First-principles data

[r²SCAN] crystalline V3MoN4 on amorphous HfO2 with 4.5 O/nm² between them (remark: a learned potential made the glass; this method failed its lab check): effective work function = 5.157 eV
[r²SCAN] Mg3Re on amorphous SiO2 (remark: a learned potential made the glass): effective work function = 3.281 eV, metal work function after separation from the dielectric = 3.399 eV
[r²SCAN] crystalline silver in contact with a-ZrO₂ (remark: a learned potential made the glass; this method failed its lab check): effective work function = 4.116 eV
[r²SCAN] crystalline Ti₃TaN₄ in contact with a-HfSiO₄ (remark: a learned potential made the glass; this method failed its lab check): effective work function = 3.914 eV
[r²SCAN] Zn on amorphous ZrO2 (remark: a learned potential made the glass; this method failed a lab check: effective work function on HfO₂): effective work function = 4.014 eV
[r²SCAN] crystalline platinum in contact with a-Al₂O₃, with 4.5 interfacial O atoms per nm² (remark: a learned potential made the glass; this method failed its lab check): effective work function = 6.622 eV
[r²SCAN] crystalline Nb₃TiN₄ in contact with a-ZrO₂, with 7 interfacial O atoms per nm² (remark: a learned potential made the glass; this method failed its lab check): effective work function = 5.110 eV
[r²SCAN] MoZn in contact with a-HfO₂ (remark: a learned potential made the glass; this method failed a lab check: effective work function on HfO₂): effective work function = 3.866 eV
[r²SCAN] largely disordered Zr₃Ir in contact with a-Al₂O₃, with 4.5 interfacial O atoms per nm² (remark: a learned potential made the glass; this method failed its lab check): effective work function = 3.535 eV
[r²SCAN] HfRu in contact with a-Al₂O₃ (remark: a learned potential made the glass; this method failed a lab check: effective work function on HfO₂): effective work function = 3.637 eV
[r²SCAN] Cd on amorphous ZrO2 (remark: a learned potential made the glass; this method failed a lab check: effective work function on HfO₂): effective work function = 3.794 eV
[r²SCAN] crystalline Au₃V in contact with a-ZrO₂ (remark: a learned potential made the glass; this method failed its lab check): effective work function = 4.408 eV
[r²SCAN] largely disordered Ti₃La in contact with a-ZrO₂ (remark: a learned potential made the glass; this method failed its lab check): effective work function = 3.534 eV
[r²SCAN] crystalline VW in contact with a-HfO₂, with 2 interfacial O atoms per nm² (remark: a learned potential made the glass; this method failed its lab check): effective work function = 4.063 eV
[r²SCAN] crystalline Ti₃Au in contact with a-ZrO₂, with 4.5 interfacial O atoms per nm² (remark: a learned potential made the glass; this method failed its lab check): effective work function = 3.602 eV
[r²SCAN] largely disordered La₃Y in contact with a-ZrO₂, with 7 interfacial O atoms per nm² (remark: a learned potential made the glass; this method failed its lab check): effective work function = 3.640 eV